First-principles data

We ran DFT-PBEsol on S substituting for Al at the coincidence interface of Al-terminated θ-CuAl2(001) with Ta-terminated WC-type TaN(0001) (one solute atom per 1.08 nm², matched at 3:15 surface cells, rotated by 15°, TaN strained by 0.1% and -3.7%) (remark: not checked against measurements; an idealized interface, with no sites tried inside the TaN) and found that its segregation energy from a substitutional site in bulk CuAl2 (negative if bound) (most stable site) is -1.01 eV.